Calculated properties

The band of the bend of OH bonded to Si (mixed with the motion of the slab's own bonds; the 3rd highest in wavenumber of 3 such; one mode per cell) at the reacting site before the step O-H* + Si(nPr)(OMe)3 → O-Si(nPr)(OMe)2* + MeOH on amorphous SiO2 with 4.1 OH per nm² (1.5 nm² cell) was studied in rev-vdW-DF2 (remark: such values missed their lab check in r2SCAN+rVV10; one small patch, and a learned potential made the glass; less sure, as it couples to atoms that were held), where its harmonic vibrational wavenumber ν̃ equals 817 cm^-1.